Calculated properties

formula & symmetry & system & theory & remark & result \\
\hline
β-Si3N4 & - & H–O defect pair (H_i–O_N), at the N site with 3 Si neighbors (average distance 1.74 Å), spin moment 1 μB in the -1 charge state and 0 μB in the -2 charge state, with the -1 charge state in a metastable structure & HSE06 & one charge is never the lowest (negative U); it has rearranged away from the named sites; the pair isn't bound at some charges; one vibration describes it poorly; such values missed their lab check & Huang Rhys factor (charge -1, from the geometry of charge -2) 33; effective phonon energy (charge -1, along the -1/-2 configuration coordinate) 51 meV; Huang Rhys factor (charge -2, from the geometry of charge -1) 45; effective phonon energy (charge -2, along the -1/-2 configuration coordinate) 41 meV; emission width at 0 K (hole capture at charge -2) 0.51 eV \\
alpha-quartz SiO2 & P3221 & C on O's site next to interstitial Cu, net spin 1 μB at charge 0 and 0 μB at charge -1, in a metastable form at charge 0 & HISS & one vibration describes it poorly; such values missed their lab check & Huang Rhys factor (charge 0, from the geometry of charge -1) 45; effective phonon energy (charge 0, along the 0/-1 configuration coordinate) 27 meV; Huang Rhys factor (charge -1, from the geometry of charge 0) 40; effective phonon energy (charge -1, along the 0/-1 configuration coordinate) 26 meV; emission width at 0 K (electron capture at charge 0) 0.50 eV; emission width at 0 K (hole capture at charge -1) 0.50 eV \\
4H-SiC & P63mc & F on C's site next to a vacancy of C, on the quasi-cubic site of C and the quasi-cubic site of C, net spin 0 μB at charge +1 and 1 μB at charge 0, in a metastable form at charge +1 & HISS & one vibration describes it poorly; such values missed their lab check & Huang Rhys factor (charge +1, from the geometry of charge 0) 23; effective phonon energy (charge +1, along the +1/0 configuration coordinate) 30 meV; Huang Rhys factor (charge 0, from the geometry of charge +1) 15; effective phonon energy (charge 0, along the +1/0 configuration coordinate) 40 meV; emission width at 0 K (hole capture at charge 0) 0.34 eV \\
monoclinic HfO2 & P2_1/c & vacancy–W defect pair (V_Hf–W_Hf), total magnetic moment 0 μB for q = 0 and 1 μB for q = -1 & r²SCAN & one charge is never the lowest (negative U); one vibration describes it poorly; from an extrapolated curve; such values missed their lab check & Huang Rhys factor (charge 0, from the geometry of charge -1) 44 \\
beta-Ga2O3 & C2/m & C on O's site next to a vacancy of O, on the O site with 3 Ga neighbours at a mean 1.91 Å and the O site with 4 Ga neighbours at a mean 2.01 Å, net spin 0 μB at charge 0 and 1 μB at charge -1 & HSE06 & one charge is never the lowest (negative U); one vibration describes it poorly; from an extrapolated curve; such values missed their lab check & Huang Rhys factor (charge -1, from the geometry of charge 0) 120 \\